DFT results

Crystal; Space group; Functional; Unit-cell edge length a [Å]; Unit-cell edge length c [Å]
Al8 B15 Ga1 P24; P3m1; hybrid DFT (HSE06); 6.827; 17.44